- triclinic BaNi3Ga2 (No. 2): DFT-r2SCAN mean density of states in a window of roughly ±0.4 eV centred on E_F 0.657 states/eV per atom